Simulation summary

compound	symmetry	system	method	volume [Å³/atom]
InMgCa	P4/nmm	at a pressure of 3 GPa	r²SCAN	26.0